We ran HISS on a neutral Ta-on-Nb antisite in TaNbRu4Co2 in P4/mmm (32-atom cell) and found that its density of states within about 0.4 eV of the Fermi level is 0.671 states/eV per atom.
We ran r2SCAN meta-GGA on the (001) face of La2AgAs in Cmcm (slab thickness = 8.8 Å) and found that its work function is 2.96 eV.
When a P_N center (site 4 of 4) in In2Ga3AlN6 in R3 (1-in-12 replacement) is calculated with HSE06 hybrid DFT (remark: doubtful: it includes the strain energy of another functional's geometry), the substitution energy is 1.34 eV.
When the (001) face of scheelite gadolinium orthoniobate (slab thickness = 5.5 Å) is calculated with PBEsol+SOC, the electron affinity is 4.18 eV.